When the gas-phase dissociation SnH(OMe)3 → SnH(OMe)2 + OCH3 is calculated with B2GP-PLYP-D3(BJ)//ωB97X-D3(BJ) (remark: not checked against measurements), the D_0 is 3.28 eV.

When W(CO)4(PF3)(g) dissociating to W(CO)3(PF3)(g) and CO(g) is calculated with B2GP-PLYP-D3(BJ)//ωB97X-D3(BJ) (remark: not checked against measurements), the D_0 is 2.04 eV.

When the gas-phase dissociation SnHMe2 → SnHMe + CH3 is calculated with PBE0-D3(BJ)//ωB97X-D3(BJ) (remark: not checked against measurements), the D_0 is 1.74 eV.

When the gas-phase dissociation SiMe(NH2)2 → SiMe(NH2) + NH2 is calculated with ωB97M-V//ωB97X-D3(BJ) (remark: not checked against measurements), the D_0 is 2.68 eV.

When H atom loss from gaseous GeH2I2 to form GeHI2 is calculated with r2SCAN-D4//ωB97X-D3(BJ) (remark: not checked against measurements), the D_0 is 3.06 eV.

When the gas-phase dissociation GaMe(OSiH3) → Ga(OSiH3) + CH3 is calculated with r2SCAN-D4//ωB97X-D3(BJ) (remark: not checked against measurements), the D_0 is 0.80 eV.

When the gas-phase dissociation ZnMe(CH2Ph) → Zn(CH2Ph) + CH3 is calculated with B2GP-PLYP-D3(BJ)//ωB97X-D3(BJ) (remark: not checked against measurements), the D_0 is 2.99 eV.

When F atom loss from gaseous GaF(NH2) to form Ga(NH2) is calculated with r2SCAN-D4//ωB97X-D3(BJ) (remark: not checked against measurements), the D_0 is 3.68 eV.

We ran PBE0-D3(BJ)//ωB97X-D3(BJ) on S atom loss from gaseous MoSCl4 to form MoCl4 (remark: not checked against measurements) and found that its D_0 is 2.70 eV.

When the gas-phase dissociation Mo(CO)2(N2) → Mo(CO)2 + N2 is calculated with B2GP-PLYP-D3(BJ)//ωB97X-D3(BJ) (remark: not checked against measurements; a ground state's spin is unsure), the D_0 is 1.47 eV.

When the gas-phase dissociation EtPO3H2 → CH3CHP(O)(OH)2 + H (parent molecule: ethylphosphonic acid) is calculated with ωB97M-V//ωB97X-D3(BJ) (remark: not checked against measurements), the D_0 is 4.20 eV.

When O atom loss from gaseous HfOBr to form HfBr is calculated with r2SCAN-D4//ωB97X-D3(BJ) (remark: not checked against measurements), the D_0 is 7.93 eV.

When RuH2(PF3)4(g) dissociating to RuH2(PF3)3(g) and PF3(g) is calculated with r2SCAN-D4//ωB97X-D3(BJ) (remark: not checked against measurements), the D_0 is 1.99 eV.

We ran B2GP-PLYP-D3(BJ)//ωB97X-D3(BJ) on the gas-phase dissociation C2F5CH=CH2 → C2F5 + C2H3 (parent molecule: 3,3,4,4,4-pentafluoro-1-butene) (remark: not checked against measurements) and found that its D_0 is 4.48 eV.

We ran B2GP-PLYP-D3(BJ)//ωB97X-D3(BJ) on the gas-phase dissociation V(O)Me → VO + CH3 (remark: not checked against measurements) and found that its D_0 is 2.24 eV.

We ran B2GP-PLYP-D3(BJ)//ωB97X-D3(BJ) on the gas-phase dissociation TaO2Br → TaOBr + O (remark: not checked against measurements; a ground state's spin is unsure) and found that its D_0 is 7.11 eV.

When the gas-phase dissociation CuCp(PH3) → CuCp + PH3 is calculated with B2GP-PLYP-D3(BJ)//ωB97X-D3(BJ) (remark: not checked against measurements), the D_0 is 1.95 eV.

When the gas-phase dissociation SiF2Br2 → SiF2Br + Br is calculated with CCSD(T)//ωB97X-D3(BJ) (remark: not checked against measurements), the D_0 is 4.09 eV.

We ran r2SCAN-D4//ωB97X-D3(BJ) on AlCl3(CO)(g) dissociating to AlCl3(g) and CO(g) (remark: not checked against measurements) and found that its D_0 is 0.57 eV.

When the gas-phase dissociation Ga(NHMe) → Ga + NHMe is calculated with PBE0-D3(BJ)//ωB97X-D3(BJ) (remark: not checked against measurements), the D_0 is 3.23 eV.

We ran r2SCAN-D4//ωB97X-D3(BJ) on Br atom loss from gaseous SiHFBr to form SiHF (remark: not checked against measurements) and found that its D_0 is 3.07 eV.

When the gas-phase dissociation GaBr3(OMe2) → GaBr3 + Me2O is calculated with B2GP-PLYP-D3(BJ)//ωB97X-D3(BJ) (remark: not checked against measurements), the D_0 is 1.04 eV.

We ran B2GP-PLYP-D3(BJ)//ωB97X-D3(BJ) on Cl atom loss from gaseous InCl(NH3) to form In(NH3) (remark: not checked against measurements) and found that its D_0 is 4.56 eV.

When F atom loss from gaseous CoF2(NH2) to form CoF(NH2) is calculated with ωB97M-V//ωB97X-D3(BJ) (remark: not checked against measurements), the D_0 is 3.32 eV.